formula & case & method & remark & result \\
\hline
reaction Ru(C2H5)Cp(CO)2* → Ru(C2H5)(CO)2* + (Cp)* on Ru(0001) precovered with 10.1 H per nm² & 1.59 nm² of surface per periodic cell & RPBE//rev-vdW-DF2 & the barrier may be too high, as the path starts above the reactants' lowest state; the search may have missed a lower arrangement of the layer; DFT didn't follow the whole path; the clean surface's value is doubtful & change in transition-state energy from the clean surface, with both energies relative to the gas 1.18 eV \\
transition state of the gas-phase protolysis Rh(C2H4)2Cp + PH3 → Rh(C2H4)2(PH2) + CpH & on the singlet potential energy surface & ωB97X-D3(BJ) & - & absolute value of the imaginary frequency 1159 cm⁻¹; sum of Hirshfeld atomic charges Σq over the fragment from reactant 1 0.00 e \\
amorphous In-Ga-Zn oxide (In:Ga:Zn = 3:2:1) & Zn atom (bonded to 5 O; 2.67 Å from the defect) at an O vacancy (charge 0; the missing O was bonded to 1 In, 1 Ga and 1 Zn; nearest metals In at 1.8 Å, Ga at 2.5 Å, Zn at 2.6 Å, Zn at 2.7 Å and In at 3.3 Å) & r²SCAN & such values missed their lab check; a learned potential made the glass; it may ionize in a larger cell & C_Q(⁶⁷Zn) 28.2 MHz; asymmetry parameter η of the electric field gradient tensor 0.41 \\
Zn/Nb-substituted BaTiO$_3$ in the perovskite structure (1 Ti-site Zn and 2 Ti-site Nb per 8 f.u.) & zero-stress geometry with Cm symmetry, lowest-energy atomic arrangement found, axes chosen so that a$_{pc}$ ≤ b$_{pc}$ ≤ c$_{pc}$ & LDA & the same calculation in PBEsol on the r2SCAN+rVV10 structure missed its lab check & electronic dielectric constant along a 5.84; relative permittivity at optical frequencies for E ∥ b 5.84; electronic (ion-clamped) permittivity along c 5.83 \\
the reaction CH3CH(CH3)OH* → CH3CH(CH2)OH* + H* on Rh(111) precovered with 2.5 Me-amd per nm² & 1.57 nm² cell, Me-amd: N,N'-dimethylacetamidinate & harmonic transition-state theory on r2SCAN+rVV10//rev-vdW-DF2 & the same calculation in rev-vdW-DF2 missed its lab check on clean surfaces' barriers; any barrier to entering the layer is left out; the slab's lower magnetic state isn't used; may be too fast, as any rise to the separated fragments isn't counted & base-10 logarithm of the reaction probability per incident gas molecule at 300 °C, if not blocked by the layer -1.5 \\
zinc blende Si$_{0.5}$Ge$_{0.5}$ & nickel on the silicon site (Ni$_{\mathrm{Si}}$), an ordered alloy, charge +1, spin 1/2, about C3v symmetry, nucleus: Si with 4 Ge at 2.40 Å, 7.84 Å from the atom with the most spin, mean of 3 alike & HSE06 & sensitive to the k-mesh; the isotropic part lacks core polarization & ²⁹Si principal hyperfine coupling constant (smallest in magnitude) -3.43 MHz; median-magnitude eigenvalue of A(²⁹Si) -3.53 MHz; largest-magnitude principal value of the ²⁹Si hyperfine tensor -7.05 MHz \\
S$_2$W & S primary knock-on atom (PKA), 2H stacking, 3 W nearest neighbours, 0 K, 168-atom cell with r2SCAN+rVV10 lattice parameters, initial velocity roughly 3° from [11-20], at 47° to a bond, line of flight passing 0.2 Å from the S atom 3.2 Å ahead, individual trajectory for a 24.8 eV recoil & r2SCAN molecular dynamics & - & PKA displacement magnitude Δr(t = 3.71 fs) 0.45 Å; PKA displacement magnitude Δr(t = 5.62 fs) 0.67 Å; PKA displacement magnitude Δr(t = 8.64 fs) 1.00 Å; PKA displacement magnitude Δr(t = 11.93 fs) 1.33 Å; PKA displacement magnitude Δr(t = 18.27 fs) 1.85 Å; PKA displacement magnitude Δr(t = 26.46 fs) 2.19 Å \\
CH$_3$C adsorbed on Al/Cu-terminated η2-CuAl(001) (axes b < c < a) & - & r2SCAN+rVV10//rev-vdW-DF2 & the same calculation in rev-vdW-DF2 missed its lab check & energy of formation from CH$_4$(g) and H$_2$(g) 2.36 eV \\
product complex for the gas-phase ligand-exchange reaction W(CH3)6 + AlCl3 → W(CH3)5Cl + Al(CH3)Cl2 & singlet & ωB97X-D3(BJ) & - & ΔS(298 K, 1 bar) relative to separated reactants -186.3 J/(mol K); W–Cl bond length (additional bond between the reactants) 2.68 Å; MBO(W–Cl) for the additional bond between reactants 1 and 2 0.47; sum of Hirshfeld atomic charges Σq over the fragment from reactant 1 0.04 e \\
diffusion of carbon atoms along the Σ9 coincidence-site-lattice symmetric tilt boundary (114)[1-10] in fcc copper & - & r²SCAN & this method missed its lab check & energy of the segregated solute minus that at its most stable site in bulk Cu -0.54 eV \\
reaction MoOCl4(g) + 4/7 (CH3)2NNH2(g) → Mo(s) + 4/7 HCN(g) + 4/7 CO(g) + 2/7 N2(g) + 3/14 O2(g) + 4 HCl(g) & - & ωB97M(2) with measured sublimation enthalpies & the same calculation in ωB97M-V missed its lab check & ΔH_298K for the reaction 1.79 eV \\
amorphous In-Ga-Zn oxide (In:Ga:Zn = 2:1:2) & Zn atom (bonded to 4 O; 3.59 Å from the defect) at an O vacancy with one H 2.9 Å away (charge -1; as H on metal; the missing O was bonded to 2 Ga and 1 Zn; the metals nearest to the vacant site are In at 2.1 Å, In at 2.1 Å, Zn at 2.2 Å, Zn at 3.3 Å and Ga at 3.4 Å) & HSE06 on r2SCAN geometries & such values missed their lab check; a learned potential made the glass; it may ionize in a larger cell; metals trap two of the electrons, and in HSE06 such forms are almost never as stable as charge +1; includes a lasting rearrangement of the glass & C_Q(⁶⁷Zn) 16.3 MHz \\
the reaction SiH3N(CH3)2* → N(CH3)2* + SiH3* on Si-terminated NbSi2(10-12) precovered with 16.3 F per nm² & 1.53 nm² cell & rev-vdW-DF2 & the layer has a lower arrangement that the search missed; a structure isn't fully relaxed; the surface itself rearranges; the layer rearranges into a higher form than its reference, and a lower one may exist; may include a further rebuilding of the surface; the barrier may be too low, as DFT didn't follow the whole path & stretched N-Si bond length in the TS geometry (bond breaking) 2.59 Å; transition-state imaginary-mode wavenumber with immobile slab atoms, sign dropped 90 cm⁻¹; net atomic Bader charges summed over the adsorbate in the transition state 0.43 e; zero-point vibrational energy correction to the forward reaction barrier -0.10 eV \\
K-doped monoclinic Hf$_{0.5}$Zr$_{0.5}$O$_2$ (P21/c) with K on 6.25% of cation sites and charge-compensating vacancies on 4.69% of O sites & zero stress, one Hf$_{15}$Zr$_{15}$K$_2$O$_{61}$ special quasirandom structure (SQS) & r²SCAN & not checked against measurements & pseudocubic short-axis length 5.131 Å; intermediate pseudocubic lattice parameter 5.226 Å; longest pseudocubic lattice constant 5.334 Å \\
fragmentation of surface-bound AlH(CH$_3$)$_2$ into AlH(CH$_3$) and CH$_3$ adsorbates on Al-terminated Al$_3$Ti(110) after preadsorption of 6.4 × 10¹⁴ I atoms/cm² & 1.4 nm² of surface per periodic cell & harmonic transition-state theory on RPBE//rev-vdW-DF2 & the layer has a lower arrangement that the search missed; the surface itself rearranges; counts from the reactant's rearranged layer; any barrier to entering the layer is left out & base-10 logarithm of the reaction probability per incident gas molecule at 300 °C, if not blocked by the layer -13.6 \\
Zn$_2$SnO$_4$ (P$_{4122}$) with Ce at 3.1×10²¹ cm⁻³ on 12.5% of Zn sites & uncharged dopants in a regular array, each next to 4 oxygen atoms, r2SCAN lattice as before doping, SOC ignored & LAK on r2SCAN geometries & not checked against measurements & Fermi-surface spectral weight of the unfolded band 77 %; Ce character of the band at the Fermi surface 11 %; host band weight on the substitution site before doping (at the Fermi surface) 3.6 % \\